{"compound": "tetragonal WO3", "space_group": "P-42_1m, #113", "system": "+0.75% biaxial strain parallel to (001)", "method": "DFT-PBE", "unit cell dimension a [Å]": 7.692, "c-axis length [Å]": 3.889, "mass per unit volume [g/cm³]": 6.692, "average nearest-neighbor distance ⟨d_NN⟩ [Å]": 1.797, "shortest W nearest-neighbour distance [Å]": 1.786, "longest W–neighbour distance in the first coordination sphere [Å]": 2.120, "measured": "unstrained WO3 (P21/c): density 7.16 g/cm³ (specific gravity)"}
{"compound": "trigonal KAuSeO6", "space_group": "P312, #149", "system": "under 8 GPa", "method": "DFT-PBE", "unit cell dimension a [Å]": 5.041, "c-axis length [Å]": 5.514, "mass per unit volume [g/cm³]": 5.623, "average nearest-neighbor distance ⟨d_NN⟩ [Å]": 1.919, "shortest Au nearest-neighbour distance [Å]": 2.007, "longest Au–neighbour distance in the first coordination sphere [Å]": 2.007}
{"compound": "tetragonal Cd2LaTaN4", "space_group": "I-4m2, #119", "system": "under 6 GPa", "method": "DFT-PBEsol", "unit cell dimension a [Å]": 4.502, "c-axis length [Å]": 10.63, "mass per unit volume [g/cm³]": 9.263, "average nearest-neighbor distance ⟨d_NN⟩ [Å]": 2.188}
{"compound": "rhombohedral FePd", "space_group": "R-3m, #166", "method": "DFT-PBE", "unit cell dimension a [Å]": 2.729, "c-axis length [Å]": 13.06, "mass per unit volume [g/cm³]": 9.603, "average nearest-neighbor distance ⟨d_NN⟩ [Å]": 2.686, "shortest Fe nearest-neighbour distance [Å]": 2.686, "longest Fe–neighbour distance in the first coordination sphere [Å]": 2.729}
{"compound": "orthorhombic Cd3ZnS2Se2", "space_group": "Cmm2, #35", "method": "DFT-PBEsol", "unit cell dimension a [Å]": 8.232, "b [Å]": 8.292, "c-axis length [Å]": 5.843, "mass per unit volume [g/cm³]": 5.202, "average nearest-neighbor distance ⟨d_NN⟩ [Å]": 2.445}
{"compound": "trigonal NbMoCN", "space_group": "P3m1, #156", "method": "DFT (r2SCAN)", "unit cell dimension a [Å]": 2.955, "c-axis length [Å]": 5.537, "mass per unit volume [g/cm³]": 8.521, "average nearest-neighbor distance ⟨d_NN⟩ [Å]": 2.174, "shortest C nearest-neighbour distance [Å]": 2.150, "longest C–neighbour distance in the first coordination sphere [Å]": 2.219}
{"compound": "rhombohedral CaCeRu2O6", "space_group": "R32, #155", "system": "under 2 GPa", "method": "DFT-PBEsol", "unit cell dimension a [Å]": 5.607, "c-axis length [Å]": 12.41, "mass per unit volume [g/cm³]": 7.052, "average nearest-neighbor distance ⟨d_NN⟩ [Å]": 2.048}
{"compound": "trigonal Sn4Ge9Si3", "space_group": "P3m1, #156", "system": "+3% uniaxial strain parallel to [0001]", "method": "DFT-PBEsol", "unit cell dimension a [Å]": 4.109, "c-axis length [Å]": 27.94, "mass per unit volume [g/cm³]": 4.929, "average nearest-neighbor distance ⟨d_NN⟩ [Å]": 2.510, "shortest Si nearest-neighbour distance [Å]": 2.441, "longest Si–neighbour distance in the first coordination sphere [Å]": 2.567}